Computed values

DFT-r2SCAN predicts that the (0001) face of hexagonal BaGeTeO6 in P-6c2 (outermost layer a half layer of Ba, subsurface 3 O, from the bulk band edges) has a CBM depth below vacuum of 0.4 eV.
DFT-r2SCAN predicts that a dilute Si impurity in tetragonal ScSbSe in P4/nmm (remark: it replaces Se; with a chemical potential of -1.79 eV for the replaced atom) has a heat of solution with respect to the pure elemental solute of 0.63 eV.
DFT-r2SCAN gives the (110) face of orthorhombic Ni2BaGe2 in Pnma (outermost layer Ge, subsurface Ba) an outward relaxation of surface Ge atoms relative to the slab center of -0.13 Å.
DFT-HSE06 gives F migration by the interstitial mechanism in SnO in P4/nmm (tetragonal, charge -1) a ΔE_m for migration in the (0 0 1) plane of 0.12 eV.
r2SCAN+rVV10 predicts that the (10-13) surface of InGeTe3 in P-31m (ending in Te over Te, half a plane of Ge, Te, In, Te and Te) has a surface formation energy of 0.2 J m⁻².
r2SCAN+rVV10 gives orthorhombic AgSbO7Se2 in Cmcm a volume per atom of 14 Å³ per atom.
DFT-r2SCAN gives a disordered solid solution of Gd0.125Lu0.875TaO4 in P2/c a heat of mixing of 1.3 meV atom⁻¹, a ΔH_mix/[x(1 − x)] of 0.073 eV per shared site, a net spin moment m_s of 0.00 μB/atom, a D_calc of 9.65 g/cm³ and a unit-cell volume increase over the Vegard value of 0.0 %.
r2SCAN with HSE06 band edges gives the V_H defect in novgorodovaite (Ca2(C2O4)Cl2·2H2O) (in equilibrium with the competing phases the host would decompose into) a defect formation energy at the valence band maximum (q = +1) of 1.16 eV, a defect formation energy at the valence band maximum (q = 0) of 2.46 eV and a defect formation energy at the valence band maximum (q = -1) of 4.35 eV.